DFT-HSE06 predicts that holes in triclinic Sm₃AuO₆ (P1̄, #2) has a highest power factor over relaxation time (300 K) of 13 ×10¹⁰ W/(m K² s), a highest power factor over relaxation time (600 K) of 30 ×10¹⁰ W/(m K² s) and a highest power factor over relaxation time (900 K) of 36 ×10¹⁰ W/(m K² s). HSE06 + spin-orbit coupling gives holes in Ba2ZnMoO6 (Fm-3m) a highest power factor over relaxation time (300 K) of 74 ×10¹⁰ W/(m K² s), a highest power factor over relaxation time (600 K) of 110 ×10¹⁰ W/(m K² s) and a highest power factor over relaxation time (900 K) of 120 ×10¹⁰ W/(m K² s). HSE06 + spin-orbit coupling predicts that holes in orthorhombic K₂PdSe₂ (Immm, #71) has a highest power factor over relaxation time (300 K) of 16 ×10¹⁰ W/(m K² s), a highest power factor over relaxation time (600 K) of 35 ×10¹⁰ W/(m K² s) and a highest power factor over relaxation time (900 K) of 58 ×10¹⁰ W/(m K² s). HSE06 + spin-orbit coupling predicts that electrons in monoclinic MgAl₂Te₂Se₂ (C2, #5) has a highest power factor over relaxation time (300 K) of 5.3 ×10¹⁰ W/(m K² s), a highest power factor over relaxation time (600 K) of 20 ×10¹⁰ W/(m K² s) and a highest power factor over relaxation time (900 K) of 41 ×10¹⁰ W/(m K² s). HSE06 + spin-orbit coupling gives holes in triclinic La₂W₂O₉ a highest power factor over relaxation time (300 K) of 6.6 ×10¹⁰ W/(m K² s), a highest power factor over relaxation time (600 K) of 8.1 ×10¹⁰ W/(m K² s) and a highest power factor over relaxation time (900 K) of 8.4 ×10¹⁰ W/(m K² s). HSE06 + spin-orbit coupling gives holes in orthorhombic SrSc₂S₄ (Pnma, #62) a highest power factor over relaxation time (300 K) of 4.9 ×10¹⁰ W/(m K² s), a highest power factor over relaxation time (600 K) of 15 ×10¹⁰ W/(m K² s) and a highest power factor over relaxation time (900 K) of 27 ×10¹⁰ W/(m K² s). HSE06 + spin-orbit coupling predicts that electrons in Rb2GeSe3 (C2/m) has a highest power factor over relaxation time (300 K) of 4.5 ×10¹⁰ W/(m K² s), a highest power factor over relaxation time (600 K) of 11 ×10¹⁰ W/(m K² s) and a highest power factor over relaxation time (900 K) of 16 ×10¹⁰ W/(m K² s). r2SCAN + spin-orbit coupling gives holes in monoclinic HoP₅ (P2₁/m, #11) (remark: The undoped crystal's own electrons and holes change the coefficient by 10 μV/K or more up to 10¹⁹ per cm³ at 600 K and up to 10²⁰ at 900 K, and the second set's often at heavier doping and lower temperature too. Those values, of which some even have their sign reversed, hang on the gap, and on giving electrons and holes the same relaxation time. r2SCAN usually makes a gap too narrow. In the DFT code and without spin-orbit coupling, HSE06 gives these bands a gap of 0.67 eV) a highest power factor over relaxation time (300 K) of 5.3 ×10¹⁰ W/(m K² s), a highest power factor over relaxation time (600 K) of 16 ×10¹⁰ W/(m K² s) and a highest power factor over relaxation time (900 K) of 27 ×10¹⁰ W/(m K² s). HSE06 + spin-orbit coupling predicts that electrons in Bi3O4Cl (C2/c) has a highest power factor over relaxation time (300 K) of 4.2 ×10¹⁰ W/(m K² s), a highest power factor over relaxation time (600 K) of 9.3 ×10¹⁰ W/(m K² s) and a highest power factor over relaxation time (900 K) of 13 ×10¹⁰ W/(m K² s). r2SCAN + spin-orbit coupling predicts that electrons in monoclinic AgGaOS (P2₁/c, #14) has a highest power factor over relaxation time (with a coefficient of at least 100 microvolt per K, 900 K) of 12 ×10¹⁰ W/(m K² s). HSE06 + spin-orbit coupling gives holes in orthorhombic LiSrBS₃ (Pnma, #62) a highest power factor over relaxation time (300 K) of 21 ×10¹⁰ W/(m K² s), a highest power factor over relaxation time (600 K) of 36 ×10¹⁰ W/(m K² s) and a highest power factor over relaxation time (900 K) of 43 ×10¹⁰ W/(m K² s). HSE06 + spin-orbit coupling predicts that holes in orthorhombic Ba₂SrO₃ (Immm, #71) has a highest power factor over relaxation time (300 K) of 39 ×10¹⁰ W/(m K² s), a highest power factor over relaxation time (600 K) of 64 ×10¹⁰ W/(m K² s) and a highest power factor over relaxation time (900 K) of 85 ×10¹⁰ W/(m K² s). r2SCAN + spin-orbit coupling gives holes in trigonal TmH₃ (P3̄c1, #165) (remark: The undoped crystal's own electrons and holes change the coefficient by 10 μV/K or more up to 10¹⁹ per cm³ at 300 K, up to 10²⁰ at 600 K and up to 10²⁰ at 900 K, and the second set's often at heavier doping and lower temperature too. Those values hang on the gap, and on giving electrons and holes the same relaxation time. r2SCAN can close a real gap. In the DFT code and without spin-orbit coupling, HSE06 gives these bands a gap of 0.12 eV) a highest power factor over relaxation time (300 K) of 1.7 ×10¹⁰ W/(m K² s), a highest power factor over relaxation time (600 K) of 5.5 ×10¹⁰ W/(m K² s) and a highest power factor over relaxation time (900 K) of 10 ×10¹⁰ W/(m K² s). r2SCAN + spin-orbit coupling gives electrons in orthorhombic ZnAs (remark: The undoped crystal's own electrons and holes change the coefficient by 10 μV/K or more up to 10¹⁸ per cm³ at 600 K and up to 10¹⁹ at 900 K, and the second set's often at heavier doping and lower temperature too. Those values hang on the gap, and on giving electrons and holes the same relaxation time. r2SCAN usually makes a gap too narrow. HSE06 gives these bands a gap of 0.90 eV) a highest power factor over relaxation time (300 K) of 14 ×10¹⁰ W/(m K² s), a highest power factor over relaxation time (600 K) of 38 ×10¹⁰ W/(m K² s) and a highest power factor over relaxation time (900 K) of 68 ×10¹⁰ W/(m K² s). HSE06 + spin-orbit coupling predicts that electrons in tetragonal ZrO₂ has a highest power factor over relaxation time (with a coefficient of at least 100 microvolt per K, 600 K) of 14 ×10¹⁰ W/(m K² s). r2SCAN + spin-orbit coupling gives holes in rhombohedral ordered GeTe₀.₂₅Se₀.₇₅ (R3m, #160) (remark: The undoped crystal's own electrons and holes change the coefficient by 10 μV/K or more up to 10¹⁸ per cm³ at 300 K, up to 10¹⁹ at 600 K and up to 10²⁰ at 900 K, and the second set's often at heavier doping and lower temperature too. Those values hang on the gap, and on giving electrons and holes the same relaxation time. r2SCAN usually makes a gap too narrow. HSE06 gives these bands a gap of 0.21 eV) a highest power factor over relaxation time (with a coefficient of at least 100 microvolt per K, 300 K) of 9.9 ×10¹⁰ W/(m K² s). r2SCAN + spin-orbit coupling predicts that holes in MgBeS2 (I-42d) has a highest power factor over relaxation time (with a coefficient of at least 100 microvolt per K, 300 K) of 19 ×10¹⁰ W/(m K² s). HSE06 + spin-orbit coupling predicts that electrons in La3Au3Sb4 (I-43d) has a highest power factor over relaxation time (300 K) of 10 ×10¹⁰ W/(m K² s), a highest power factor over relaxation time (600 K) of 29 ×10¹⁰ W/(m K² s) and a highest power factor over relaxation time (900 K) of 44 ×10¹⁰ W/(m K² s). r2SCAN + spin-orbit coupling predicts that electrons in orthorhombic K₂AgTaS₄ (Fddd, #70) has a highest power factor over relaxation time (300 K) of 8.8 ×10¹⁰ W/(m K² s), a highest power factor over relaxation time (600 K) of 11 ×10¹⁰ W/(m K² s) and a highest power factor over relaxation time (900 K) of 12 ×10¹⁰ W/(m K² s). r2SCAN + spin-orbit coupling gives holes in cubic ordered In₀.₈₇₅Al₀.₁₂₅As (F4̄3m, #216) (remark: The undoped crystal's own electrons and holes change the coefficient by 10 μV/K or more up to 10¹⁸ per cm³ at 600 K and up to 10¹⁹ at 900 K, and the second set's often at heavier doping and lower temperature too. Those values, of which some even have their sign reversed, hang on the gap, and on giving electrons and holes the same relaxation time. r2SCAN usually makes a gap too narrow. HSE06 gives these bands a gap of 0.63 eV) a highest power factor over relaxation time (300 K) of 8.1 ×10¹⁰ W/(m K² s), a highest power factor over relaxation time (600 K) of 27 ×10¹⁰ W/(m K² s) and a highest power factor over relaxation time (900 K) of 47 ×10¹⁰ W/(m K² s). HSE06 + spin-orbit coupling gives electrons in rock-salt YP a highest power factor over relaxation time (300 K) of 3.5 ×10¹⁰ W/(m K² s), a highest power factor over relaxation time (600 K) of 13 ×10¹⁰ W/(m K² s) and a highest power factor over relaxation time (900 K) of 27 ×10¹⁰ W/(m K² s). r2SCAN + spin-orbit coupling gives holes in tetragonal Cu₂CdGeSe₄ (remark: The undoped crystal's own electrons and holes change the coefficient by 10 μV/K or more up to 10¹⁹ per cm³ at 300 K, up to 10¹⁹ at 600 K and up to 10²⁰ at 900 K, and the second set's often at heavier doping and lower temperature too. Those values, of which some even have their sign reversed, hang on the gap, and on giving electrons and holes the same relaxation time. r2SCAN usually makes a gap too narrow. HSE06 gives these bands a gap of 0.82 eV) a highest power factor over relaxation time (with a coefficient of at least 100 microvolt per K, 300 K) of 13 ×10¹⁰ W/(m K² s). HSE06 + spin-orbit coupling predicts that holes in tetragonal BaSnF₄ (P4/nmm, #129) has a highest power factor over relaxation time (300 K) of 25 ×10¹⁰ W/(m K² s), a highest power factor over relaxation time (600 K) of 41 ×10¹⁰ W/(m K² s) and a highest power factor over relaxation time (900 K) of 46 ×10¹⁰ W/(m K² s). r2SCAN + spin-orbit coupling predicts that holes in hexagonal CuH (P6₃mc, #186) (remark: The undoped crystal's own electrons and holes change the coefficient by 10 μV/K or more up to 10¹⁸ per cm³ at 600 K and up to 10¹⁹ at 900 K, and the second set's often at heavier doping and lower temperature too. Those values hang on the gap, and on giving electrons and holes the same relaxation time. r2SCAN usually makes a gap too narrow. HSE06 gives these bands a gap of 1.46 eV) has a highest power factor over relaxation time (300 K) of 20 ×10¹⁰ W/(m K² s), a highest power factor over relaxation time (600 K) of 71 ×10¹⁰ W/(m K² s) and a highest power factor over relaxation time (900 K) of 130 ×10¹⁰ W/(m K² s). r2SCAN + spin-orbit coupling predicts that holes in Cu3SbS3 (P212121) (remark: The undoped crystal's own electrons and holes change the coefficient by 10 μV/K or more up to 10¹⁸ per cm³ at 900 K, and the second set's often at heavier doping and lower temperature too. Those values hang on the gap, and on giving electrons and holes the same relaxation time. r2SCAN usually makes a gap too narrow. HSE06 gives these bands a gap of 1.93 eV) has a highest power factor over relaxation time (with a coefficient of at least 100 microvolt per K, 300 K) of 8.0 ×10¹⁰ W/(m K² s). r2SCAN + spin-orbit coupling predicts that electrons in monoclinic SrZr(AsO₄)₂ (C2/m, #12) has a highest power factor over relaxation time (300 K) of 7.5 ×10¹⁰ W/(m K² s), a highest power factor over relaxation time (600 K) of 15 ×10¹⁰ W/(m K² s) and a highest power factor over relaxation time (900 K) of 21 ×10¹⁰ W/(m K² s). HSE06 + spin-orbit coupling gives electrons in trigonal Ca₁₀(PO₄)₆Se (P3̄, #147) a highest power factor over relaxation time (300 K) of 3.8 ×10¹⁰ W/(m K² s), a highest power factor over relaxation time (600 K) of 10 ×10¹⁰ W/(m K² s) and a highest power factor over relaxation time (900 K) of 15 ×10¹⁰ W/(m K² s). r2SCAN + spin-orbit coupling gives electrons in MgTeO3 (Pnma) a highest power factor over relaxation time (300 K) of 19 ×10¹⁰ W/(m K² s), a highest power factor over relaxation time (600 K) of 38 ×10¹⁰ W/(m K² s) and a highest power factor over relaxation time (900 K) of 51 ×10¹⁰ W/(m K² s). HSE06 + spin-orbit coupling predicts that electrons in La2SiO5 (C2/c) has a highest power factor over relaxation time (300 K) of 2.9 ×10¹⁰ W/(m K² s), a highest power factor over relaxation time (600 K) of 7.6 ×10¹⁰ W/(m K² s) and a highest power factor over relaxation time (900 K) of 11 ×10¹⁰ W/(m K² s). HSE06 + spin-orbit coupling predicts that holes in Cd2OSe (I-42d) has a highest power factor over relaxation time (300 K) of 8.2 ×10¹⁰ W/(m K² s), a highest power factor over relaxation time (600 K) of 21 ×10¹⁰ W/(m K² s) and a highest power factor over relaxation time (900 K) of 31 ×10¹⁰ W/(m K² s). r2SCAN + spin-orbit coupling gives electrons in RbSr(CO3)F (P-6m2) a highest power factor over relaxation time (300 K) of 3.2 ×10¹⁰ W/(m K² s), a highest power factor over relaxation time (600 K) of 8.8 ×10¹⁰ W/(m K² s) and a highest power factor over relaxation time (900 K) of 16 ×10¹⁰ W/(m K² s). r2SCAN + spin-orbit coupling gives electrons in monoclinic BiSe₂ (C2/m, #12) (remark: The undoped crystal's own electrons and holes change the coefficient by 10 μV/K or more up to 10¹⁹ per cm³ at 900 K, and the second set's often at heavier doping and lower temperature too. Those values hang on the gap, and on giving electrons and holes the same relaxation time. r2SCAN usually makes a gap too narrow. HSE06 gives these bands a gap of 0.99 eV) a highest power factor over relaxation time (with a coefficient of at least 100 microvolt per K, 300 K) of 7.6 ×10¹⁰ W/(m K² s).